Calculated properties

Q: What does rVV10 give for Li<sub>3</sub>PO<sub>4</sub> in P-3m1, No. 164?
A: The single-crystal elastic constant C33 is 113.4 GPa, the single-crystal elastic constant C44 is 46.85 GPa, the Poisson's ratio (Hill) is 0.288, the polycrystalline longitudinal sound velocity is 7.123 km/s, the isotropic aggregate V<sub>S</sub> is 3.889 km/s and the elastic-constant Debye temperature T<sub>D</sub> is 597.8 K.

Task: estimate the GGA-PBEsol result for MoCu3 in Pmmn.
Answer: volume per atom 12.4 Å^3/atom

Task: estimate the GGA-PBEsol result for MgYPdRh in F-43m, No. 216.
Answer: average DOS within approximately ±0.2 eV of the Fermi level 0.480 states/eV per atom, Fermi velocity averaged over the Fermi surface 4.582 10⁵ m/s, direction-averaged Drude plasma frequency 4.561 eV and ρ × λ (directional average) 12.58 10⁻¹⁶ Ω m²

Task: estimate the optPBE-vdW result for CuHg<sub>2</sub>GaTe<sub>2</sub>S<sub>2</sub> in C2, No. 5.
Answer: volume per atom 27.8 Å^3/atom

Task: estimate the PET-OMAD-S (machine-learned potential) result for NiSc in Pm-3m, No. 221.
Answer: polycrystalline shear modulus in the Voigt-Reuss-Hill approximation 46.70 GPa, VRH Young's modulus 122.8 GPa, single-crystal elastic constant C11 160.4 GPa, single-crystal elastic constant C12 85.93 GPa, single-crystal elastic constant C44 54.32 GPa and highest zone-center phonon frequency of the computed cell 256.9 1/cm

Q: What does SCAN give for Si<sub>7</sub>C in Pmm2, No. 25 (uniaxial [010] strain of +2.4%, laterally clamped)?
A: The strain energy per atom is 7.235 meV per atom and the stress along the uniaxial loading direction (positive for tension) is 5.526 GPa.

Task: estimate the PET-OMat-S (machine-learned potential) result for Nb<sub>5</sub>Co in P4/mmm, No. 123.
Answer: highest zone-center phonon frequency of the computed cell 232.3 1/cm

Task: estimate the GGA-PBEsol result for Ga<sub>2</sub>Al<sub>2</sub>AsBi<sub>3</sub> in P3m1, No. 156.
Answer: ΔE<sub>f</sub> 0.05 eV per atom

Q: What does r²SCAN give for GaAl3P2As2 in Amm2 (at 2 GPa)?
A: The softest optical mode frequency at q = 0 (negative if unstable) is 78.82 1/cm, the average lattice thermal conductivity at room temperature is 45.90 W/m·K and the direction-averaged lattice contribution to the thermal conductivity at room temperature with every element isotopically pure is 46.75 W/m·K.

Q: What does r²SCAN give for SnGeSi<sub>2</sub>O<sub>8</sub> in Immm, No. 71?
A: The ΔE<sub>f</sub> is -2.29 eV per atom.

Q: What does r²SCAN give for Nb<sub>3</sub>CN<sub>2</sub> in Amm2, No. 38?
A: The density is 7.525 g/cc, the ⟨d<sub>NN</sub>⟩ is 2.094 Å, the unit-cell parameter a is 2.924 Å, the b-axis lattice constant is 9.213 Å, the c is 5.222 Å and the mean first-shell distance ⟨R⟩ for the Nb site is 2.162 Å.

Q: What does SevenNet-0 (machine-learned potential) give for CdHg<sub>2</sub>Zn<sub>2</sub>Te<sub>5</sub> in R3m, No. 160 (remark: without LO-TO splitting)?
A: The highest Γ-point phonon frequency is 156 1/cm.